DFT results

According to DFT (r2SCAN), NiMnS2 in Pmma has a net magnetic moment μ of 0.00 Bohr magnetons per atom.
At the r2SCAN+U level, VMoF6 in R3 shows a net magnetic moment μ of 0.00 Bohr magnetons per atom.